Simulation summary

Compound & Space group & Case & Theory & Remark & Density of states within about 0.4 eV of the Fermi level [states/eV per atom] & Spin polarisation near the Fermi level [%] & Largest spin moment on one atom [μB] \\
\hline
PdSnF6 & R-3 & V substituting for Sn, 1 in 4 & DFT-r2SCAN & doubtful & 0.088 & -99.93 & 1.542 \\